First-principles data

At the r2SCAN+rVV10 with HSE06 band edges level, La replacing Sr in Sr$_4$SbAsO (I4mm) (site 4b, x/a = 0, y/b = 0.5, z/c = 0.16) shows a transition level ε(0/+) measured from the VBM of 1.73 eV and a transition level ε(0/+) measured down from the CBM of 0.01 eV.

At the r2SCAN+rVV10 with HSE06 band edges level, Cr on Ga's site in Ga5As3Se3 (Pmm2) (site 2g at 0 0.34 0.01) shows a transition level ε(0/+) measured from the VBM of 0.08 eV, a transition level ε(0/+) measured down from the CBM of 1.39 eV, a transition level ε(-/0) measured from the VBM of 0.93 eV and a transition level ε(-/0) measured down from the CBM of 0.54 eV.

At the r2SCAN+rVV10 with HSE06 band edges level, a missing Au atom in K$_2$Au$_2$SnS$_4$ (P-1) (Wyckoff position 2i (0.47, 0.28, 0.18), at the chemical potential limit that most favours the defect) shows a defect formation energy at mid-gap of 0.53 eV.

According to r²SCAN, a neutral missing O atom in Gd$_3$ONSe$_2$ (C2/m) (at the O-rich extreme) has a defect formation energy (no ionic relaxation) of 6.69 eV.

At the r²SCAN level, the (001) surface of CaSn (Cmcm) (ending in half a plane of CaSn over CaSn) shows an isotropic surface stress f (tensile positive) of 1.2 N/m.

At the r2SCAN with HSE06 band edges level, a Cu interstitial in MoO$_3$ (Pna2$_1$) (at the allowed chemical potentials that minimize its formation energy) (remark: further charges may be stable) shows a formation energy in the +3 charge state with the Fermi level at the valence band maximum of -5.25 eV, a formation energy in the +2 charge state with the Fermi level at the valence band maximum of -3.58 eV and a formation energy in the +1 charge state with the Fermi level at the valence band maximum of -1.68 eV.

At the r²SCAN level, the complex formed by Al replacing Mg and Na replacing Mg in rocksalt MgO shows a relative energy of the most stable configuration found at 4.21 Å separation (q = 0, closest pair set to zero) of -0.13 eV.

At the r²SCAN level, the (111) Co$_5$PtS$_8$ surface (F-43m) (terminated by half a layer of Co over Pt) shows a work function Φ of 4.84 eV.

At the r2SCAN with HSE06 band edges level, C on O's site in AgSnO(PO4) (C2/c) (site 8f at 0.18 0.42 0.9, in equilibrium with the phases into which the crystal would decompose) shows a formation energy in the +2 charge state with the Fermi level at the valence band maximum of 7.62 eV, a formation energy in the +1 charge state with the Fermi level at the valence band maximum of 7.45 eV, a formation energy in the 0 charge state with the Fermi level at the valence band maximum of 8.38 eV, a formation energy in the -1 charge state with the Fermi level at the valence band maximum of 10.40 eV and a formation energy in the -2 charge state with the Fermi level at the valence band maximum of 13.35 eV.

According to r2SCAN+rVV10, the (101) surface of Ag2CdSnSe2S2 (Fmm2) (ending in Se2S over 2 Ag, from the bulk band edges) has a CBM depth below vacuum of 5.44 eV.

At the HSE06 level, the complex formed by In replacing Hf and Sc replacing Hf in monoclinic HfO$_2$ (remark: the host may rearrange around In_Hf–Sc_Hf(+1); the host may rearrange around In_Hf(+1); the host may rearrange around Sc_Hf(+1)) shows a pairing energy (positive means attraction) for Fermi level at the host's own trapped hole's level of 0.06 eV.

According to r2SCAN with HSE06 band edges, an Al self-interstitial in Ru$_3$Al$_2$Si$_3$ (P-1) (at the allowed chemical potentials that minimize its formation energy) (remark: further charges may be stable) has a defect formation energy at mid-gap of 3.04 eV.

At the r2SCAN+rVV10 level, BaMnSi (P4/nmm) shows a ΔE$_f$ of -0.43 eV per atom.

According to DD-RSH-CAM, a P-on-Ga antisite defect in ordered GaAs$_{0.875}$P$_{0.125}$ (F-43m) (Wyckoff 16e, x = 0.13, y = 0.13, z = 0.13) (remark: further charges may be stable) has a transition level ε(+/2+) measured from the VBM of 0.71 eV, a transition level ε(+/2+) measured down from the CBM of 0.92 eV, a transition level ε(0/+) measured from the VBM of 0.99 eV and a transition level ε(0/+) measured down from the CBM of 0.64 eV.

At the HSE06 level, N replacing Se in ordered Cd$_{0.25}$Zn$_{0.75}$Se (Amm2) (site 2b, x/a = 0.5, y/b = 0, z/c = 0.86) (remark: further charges may be stable) shows a transition level ε(-/0) measured from the VBM of 0.09 eV and a transition level ε(-/0) measured down from the CBM of 1.94 eV.

According to r²SCAN, the (101) Pt$_8$Al$_{21}$ surface (I4$_1$/a) (terminated by Al over PtAl$_3$, Pt, Al, PtAl and 4 Al) has an isotropic surface stress f (tensile positive) of 2.1 N/m.

At the r2SCAN with HSE06 band edges level, Al replacing Si in BaZn$_2$Si$_2$O$_7$ (Cmcm) (remark: further charges may be stable) shows a 300 K emission peak width (FWHM) for capture of a CBM electron by the 0 charge state of 0.69 eV.

According to HSE06, S on F's site in Ba2Mg3F10 (C2/m) (site 4i at 0.37 0 0.26) (remark: further charges may be stable) has a transition level ε(-/0) measured from the VBM of 4.55 eV and a transition level ε(-/0) measured down from the CBM of 4.94 eV.

According to HSE06, the (001) CsCN$_7$ surface (P2$_1$2$_1$2$_1$) (terminated by N over N, from the bulk band edges) has an E$_{vac}$ − E$_{VBM}$ of 6.89 eV.

According to HSE06, the (130) Ba$_3$Sb$_4$ surface (Fdd2) (terminated by Sb over Sb and 3 Ba, from the bulk band edges) has an E$_{vac}$ − E$_{VBM}$ of 3.99 eV.

At the HSE06 level, the (110) ordered Ba$_{1.5}$Ca$_{0.5}$Sn surface (Ibam) (terminated by half a layer of Ba over Ba, from the bulk band edges) shows an E$_{vac}$ − E$_{VBM}$ of 2.15 eV.

According to r²SCAN, the (001) β-BaMo$_2$TeO$_9$ surface (terminated by Ba over O) has an out-of-plane displacement of outer barium atoms (positive away from the slab centre) of -0.41 Å.

At the r²SCAN level, the (100) YRuGa$_3$ surface (Pm-3m) (terminated by Y$_2$RuGa over 4 Ga) shows a work function Φ of 3.32 eV.

According to r2SCAN+rVV10, a neutral missing Nb atom in NbS$_3$-I (under Nb-rich conditions, 2i site with fractional coordinates 0.21, 0.1, 0.34) has a defect formation enthalpy ΔH$_f$ of 4.83 eV.